Simulation summary

Within DFT-LDA, alpha-MoB2(11-20) in P6/mmm (d_slab = 4.5 Å) (remark: doubtful: it includes the strain energy of another functional's geometry) is found to have a surface energy of 2.87 J/m².

Rb4ClF3 in Pm-3m was studied in PBE+D3, where its mean electron mass equals 0.48 electron masses.

A sheet of ZrTiSeS5 in Pm (2 layers) was studied in HSE (remark: doubtful: the run may have ended in a false, metastable or unconverged electronic or spin state), where its theoretical smallest direct gap equals 1.046 eV.

α-LiFeO2-type InLiO2(100) (d_slab = 10.8 Å) was studied in PBE+rVV10L, where its electron affinity equals 3.62 eV.

Within GGA-PBE, Pb2La3Ca3 in R-3m is found to have a density of states within about 0.4 eV of the Fermi level of 0.883 states/eV per atom.

Within GGA-PBEsol, a neutral vacancy on the C sublattice (V_C) (site 2 of 2) in Si5C2Ge3 in R3m (supercell of 30 atoms) is found to have a density of states within about 0.4 eV of the Fermi level of 0.223 states/eV per atom.

Sn2Cr(0001) in P6_422 (d_slab = 9.9 Å) was studied in DFT-LDA, where its theoretical band gap equals 0.00 eV.

Within GGA-PBEsol, O substituting for N (next to 6 Zr) in HfZr2N3 in P-3m1 (16.7% O) is found to have a density of states within about 0.4 eV of the Fermi level of 0.337 states/eV per atom.